Simulation summary

Crystal  System  Method  Remark  (0/2+) defect level below the bottom of the conduction band [eV]  (0/2+) defect level above the top of the valence band [eV]
peroxide center from intrinsic hole trapping (q = +2) in low-density amorphous InGaZnO4 at 5.53 g/cc  residing within a few Å of oxygen at the upper edge of the valence band, initially bound to zinc at 1.92, 1.93 and 2.03 Å and to indium at 2.13 Å  HISS  a learned potential made the glass; not checked against measurements, and a related check on crystals missed; one site in one model  2.30  1.12